DFT results

With HSE06, we obtain for SrLaAgSTe2 (Cmcm) a V/N of 30 A^3/atom.
Calculations on a sulfur substitutional on phosphorus (next to 3 Hf and 3 Zr) in HfP2Sb2Zr3 (P3m1, trigonal) (1/8 substitution) with rev-vdW-DF2 yield a near-Fermi-level density of states (DOS, window half-width ≈ 0.4 eV) of 0.282 states/eV per atom.